DFT results

Formula	Case	Functional	Remark	Activation barrier from reactants adsorbed at infinite separation [eV]
reaction Ir(EtCp)(cod)* + O* → Ir(cyclo[CCH2CH2CHCHCH2CH2CH])(EtCp)* + OH* on Ir(111) precovered with 5.0 O per nm²	1.61 nm² cell, cod: 1,5-cyclooctadiene	optB88-vdW//rev-vdW-DF2	the same calculation in rev-vdW-DF2 missed its lab check on clean surfaces' barriers; a lower path, on which other bonds change too, may exist; only an estimate, as no saddle converged	0.99
reaction Ru(Me-amd)2(CO)2* + O* → Ru(Me-amd)(CO)2* + CH3NC(CH3)(O)NCH3* on Ru(0001) precovered with 7.5 O per nm²	1.59 nm² cell, Me-amd: N,N'-dimethylacetamidinate	optB88-vdW//rev-vdW-DF2	the same calculation in rev-vdW-DF2 missed its lab check on clean surfaces' barriers; the barrier may be far too high, as the path may not begin at the reactant's lowest pose; the barrier may be too low, as DFT didn't follow the whole path; a lower path may have been missed; only an estimate, as no saddle converged	4.04